{"formula": "orthorhombic Hf8Ni4N", "sg": "Imma", "case": "(103) face, non-spin-polarized", "xc": "r²SCAN", "surface energy [J m⁻²]": 2.3}
{"formula": "tetragonal Ti4Ir3", "sg": "I4/mmm", "case": "(107) face", "xc": "r²SCAN", "surface energy [J m⁻²]": 1.8}
{"formula": "Fe13Ga3", "sg": "Amm2", "xc": "r²SCAN", "mean atomic volume [Å3/atom]": 12}
{"formula": "orthorhombic Li6MgAl2", "sg": "Pnnm", "xc": "r²SCAN", "elastic shear modulus [GPa]": 16, "Young's modulus E [GPa]": 39}
{"formula": "SrPtO3", "sg": "Pm-3m", "xc": "r²SCAN, from the optical spectrum", "free-carrier plasma energy [eV]": 4.28}
{"formula": "monoclinic Tl2BiSbTe4", "sg": "P2/m", "case": "temperature: 900, carriers: holes, doping: 19", "xc": "r²SCAN", "Fröhlich scattering rate for holes in the pristine material at 900 K [per ps]": 134.4, "hole deformation potential [eV]": 4.8, "optical dielectric constant (AMSET input)": 26.2}
{"formula": "Ag2MgSnS4", "sg": "P-42m", "xc": "r²SCAN+rVV10", "elastic shear modulus [GPa]": 14, "Young's modulus E [GPa]": 39}
{"formula": "orthorhombic MgSn2O5", "sg": "Cmcm", "xc": "r²SCAN", "elastic shear modulus [GPa]": 67, "Young's modulus E [GPa]": 175}